Computed values

| formula | system | method | remark | result |
|---|---|---|---|---|
| the reaction Mo(CH2CHCH2)Cp(CO)2* + O* → Mo(cyclo[CCHCHCHCH])(CH2CHCH2)(CO)2* + OH* on Mo(110) precovered with 4.6 O per nm² | 1.75 nm² cell | harmonic transition-state theory on optB88-vdW//rev-vdW-DF2 | the same calculation in rev-vdW-DF2 missed its lab check on clean surfaces' barriers; the barrier may be too high, as the path starts above the reactants' lowest state; may be too fast, as any rise to the separated fragments isn't counted | log10 of the forward rate coefficient in s⁻¹ per surface site at 200 °C, for unit coverages of the reactants -10.6; log10 of the forward rate coefficient in s⁻¹ per surface site at 300 °C, for unit coverages of the reactants -6.6; log10 of the forward rate coefficient in s⁻¹ per surface site at 400 °C, for unit coverages of the reactants -3.8 |
| the reaction CH3CH2I* → C2H5* + I* on Ir(111) precovered with 1.9 hfac per nm² | 1.61 nm² cell, hfac: hexafluoroacetylacetonate | harmonic transition-state theory on optB88-vdW//rev-vdW-DF2 | the same calculation in rev-vdW-DF2 missed its lab check on clean surfaces' barriers; further bonds break past the saddle | log10 of the forward rate constant in s⁻¹ at 200 °C 9.7; log10 of the forward rate constant in s⁻¹ at 300 °C 10.2; log10 of the forward rate constant in s⁻¹ at 400 °C 10.5; log10 of the reverse rate coefficient in s⁻¹ per surface site at 300 °C, for unit coverages of the reacting species 1.6 |
| elementary step RhH(CO)4* → RhH(CO)3* + CO* on Rh(111) at an O precoverage of 7.9 nm⁻² | 1.01 nm² cell | harmonic transition-state theory on optB88-vdW//rev-vdW-DF2 | the same calculation in rev-vdW-DF2 missed its lab check on clean surfaces' barriers; a ligand is bound by another atom than usual; the layer rearranges into a higher form than its reference, and a lower one may exist; an adsorbed state may be short-lived; it may split as it lands; the search may have missed a lower arrangement of the layer; no saddle, and the path may rise further; may be too fast, as any rise to the separated fragments isn't counted | log10 of the forward rate constant in s⁻¹ at 200 °C 12.3; log10 of the forward rate constant in s⁻¹ at 300 °C 12.5; log10 of the forward rate constant in s⁻¹ at 400 °C 12.7 |
| reaction RuO(chd)* → Ru(chd)* + O* on Ru(10-15) precovered with 11.8 O per nm² | 1.35 nm² cell, chd: 1,3-cyclohexadiene | harmonic transition-state theory on r2SCAN+rVV10//rev-vdW-DF2 | the same calculation in rev-vdW-DF2 missed its lab check on clean surfaces' barriers; the layer rearranges into a higher form than its reference, and a lower one may exist; an adsorbed state may be short-lived; the search may have missed a lower arrangement of the layer; may be too fast, as any rise to the separated fragments isn't counted | log10 of the forward rate constant in s⁻¹ at 200 °C 12.0; log10 of the forward rate constant in s⁻¹ at 300 °C 12.2; log10 of the forward rate constant in s⁻¹ at 400 °C 12.3 |
| reaction Al(CH3CH(CH2)CH3)3Cl* + NiCl* → Al(CH3CH(CH2)CH3)2Cl* + Ni(CH3CH(CH2)CH3)Cl* on Al-terminated Ni2Al3(10-11) | - | harmonic transition-state theory on rev-vdW-DF2 | this method missed its lab check on barriers; the saddle is only one stage's, and another may be higher; DFT didn't follow the whole path; the saddle is mainly another motion than the bond's breaking | log10 of the forward rate coefficient in s⁻¹ per surface site at 200 °C, for unit coverages of the reactants 5.3; log10 of the forward rate coefficient in s⁻¹ per surface site at 300 °C, for unit coverages of the reactants 6.6; log10 of the forward rate coefficient in s⁻¹ per surface site at 400 °C, for unit coverages of the reactants 7.5; log10 of the reverse rate coefficient in s⁻¹ per surface site at 300 °C, for unit coverages of the reacting species 0.7 |
| the reaction CH3C(C)CH* → CH2C(C)CH* + H* on Al/Cu-terminated θ-CuAl2(101) | - | harmonic transition-state theory on RPBE//rev-vdW-DF2 | - | log10 of the forward rate constant in s⁻¹ at 200 °C -1.9; log10 of the forward rate constant in s⁻¹ at 300 °C 0.6; log10 of the forward rate constant in s⁻¹ at 400 °C 2.4; log10 of the reverse rate coefficient in s⁻¹ per surface site at 300 °C, for unit coverages of the reacting species 6.1 |